Calculated properties

Mn dissolved in dititanium nitride (Ti$_{2}$N) (P4$_{2}$/mnm) (rich limits set by the pure elements or spontaneous vacancies, ignoring other compounds) was studied in PBEsol on r2SCAN geometries (remark: the same calculation in r2SCAN missed its lab check), where its equilibrium activation energy Q for diffusion via Ti vacancies in the Ti-rich limit, measured from its lowest-energy site equals 6.06 eV and its equilibrium activation energy for diffusion by the Ti vacancy mechanism, relative to its most stable site (N-rich limit) equals 3.86 eV.
Within optB86b-vdW on r2SCAN geometries, Ru dissolved in titanium mononitride (TiN) (Fm$\bar{3}$m) (rich limits set by the pure elements or spontaneous vacancies, ignoring other compounds) (remark: the same calculation in r2SCAN missed its lab check) is found to have an equilibrium activation energy Q for diffusion via Ti vacancies in the Ti-rich limit, measured from its lowest-energy site of 5.86 eV, an equilibrium activation energy for diffusion by the N vacancy mechanism, relative to its most stable site (Ti-rich limit) of 3.95 eV, an equilibrium activation energy for diffusion by the Ti vacancy mechanism, relative to its most stable site (N-rich limit) of 3.35 eV and an equilibrium activation energy Q for diffusion via N vacancies in the N-rich limit, measured from its lowest-energy site of 11.49 eV.